DFT results

| crystal | space group | method | result |
|---|---|---|---|
| KPH | P1 | vdW-DF2 | effective mass of electrons 0.46 mₑ |
| Y4SnPTe2 | Imma | LDA | density of electronic states g(E) within roughly 0.4 eV on either side of the Fermi level 0.297 states/eV per atom |